When InAuS₂ (R3̄m, No. 166) is calculated with MACE-MPA-0 (machine-learned potential), the incompressibility is 63 GPa.